| crystal | symmetry | case | theory | remark | hole effective mass (harmonic mean over directions) [mₑ] |
|---|---|---|---|---|---|
| WS2 | - | sheet | WC | - | 0.410 |
| PbSi₃C₄ | P3m1 | - | PBE | doubtful: the gap is so narrow that the bands may be inverted | 0.569 |
| In₂Ga₃Al₃N₈ | Pm | - | PBE | - | 0.613 |
| Sn4S5Se3 | Cm | -1.6% uniaxial strain along [100] | PBEsol | doubtful | 0.554 |